Calculated properties

Q: What does PBE+D3 give for Ca5Li4Sr (R-3m, no. 166)?
A: The density is 1.59 g/cm³ and the states at Fermi level is 1.03 per eV per atom.

Task: estimate the DFT-r2SCAN result for Co2Fe2Ir3Pd (R3m, no. 160).
Answer: density 14.11 g/cm³, energy above competing phases 130 meV/atom, cohesive energy 5.53 eV/atom and states at Fermi level 0.70 per eV per atom

Q: What does r2SCAN+U give for AlNaO4Si (P-3, no. 147)?
A: The density is 2.80 g/cm³ and the energy above competing phases is 32 meV/atom.
Experiment gives AlNaO4Si (low nepheline, hexagonal, P63) a density of 2.62 g/cm³ (293 K).

Q: What does DFT-r2SCAN give for CrN3Th (P4mm, no. 99)?
A: The density is 8.73 g/cm³, the energy above competing phases is 223 meV/atom and the cohesive energy is 5.82 eV/atom.

Task: estimate the DFT-PBE result for CsGaCl4 (Ccce).
Answer: density 2.45 g/cm³ and cohesive energy 3.09 eV/atom

Q: What does r2SCAN+rVV10 give for CdKP (P6_3/mmc, no. 194)?
A: The density is 3.73 g/cm³, the energy above competing phases is 13 meV/atom and the cohesive energy is 2.40 eV/atom.

Task: estimate the r2SCAN+U result for MnO (Pbca).
Answer: density 4.23 g/cm³ and energy above competing phases 38 meV/atom
In experiments on MnO (Fm-3m), the density is 5440 kg/m³ (293 K).

Task: estimate the DFT-r2SCAN result for CoLi2O4Ti (C2, no. 5).
Answer: density 4.36 g/cm³, energy above competing phases 60 meV/atom and cohesive energy 5.38 eV/atom